Simulation summary

amorphous-phase InGaZnO₄, In atom (with a share of the trapped electrons; neighbours O at 2.20, 2.25, 2.26 and 2.35 Å; nearest metal Zn at 2.76 Å; 1.75 Å from the defect) at an O vacancy (charge 0; the missing O was bonded to 1 In, 1 Ga and 1 Zn; nearest metals In at 1.8 Å, Zn at 1.9 Å, Ga at 2.3 Å, In at 2.9 Å and In at 3.5 Å) / DFT (r2SCAN) (remark: not checked against measurements; a learned potential made the glass; with the core hole its sign may differ) / In 1s binding energy shift in the initial-state approximation, relative to the In mean in the pristine film 0.56 eV / initial-state In 1s core-level binding energy shift relative to the same atom in the defect-free structure 0.09 eV